First-principles data

We ran HSE06+SOC on holes in SrAgScS3 (P21/m) and found that its Seebeck coefficient at 300 K (doping 1e+18 per cm³) is 511 μV/K, its Seebeck coefficient at 300 K (doping 1e+19 per cm³) is 316 μV/K, its Seebeck coefficient at 300 K (doping 1e+20 per cm³) is 142 μV/K and its Seebeck coefficient at 300 K (doping 1e+21 per cm³) is 26 μV/K.